antipolar orthorhombic zirconium dioxide, Ta(Zr); DFT-HSE06; (0/+) charge transition level above the VBM: 4.67 eV; (0/+) charge transition level below the CBM: 0.71 eV; (-/0) charge transition level above the VBM: 5.15 eV; (-/0) charge transition level below the CBM: 0.23 eV
Zn2Si2As3P (C2), Al on Si's site; r2SCAN with HSE06 band edges; (-/0) charge transition level above the VBM: 0.03 eV; (-/0) charge transition level below the CBM: 1.76 eV
beta-calcium tetraborate, (1 1 0) surface plane, BO-terminated, with 2 O beneath; DFT-r2SCAN; lowest empty surface level below the bottom of the conduction band: 0.86 eV; mean in-plane tensile surface stress: -1.2 N/m
triclinic SrSbS2F (#2), La(Sr), 2i site, fractional coordinates 0.27, 0.02, 0.89, growth regime where this defect forms most readily; r2SCAN+rVV10 with HSE06 band edges (remark: further charges may be stable); ΔH_f (E_F = E_VBM + E_g/2): -0.82 eV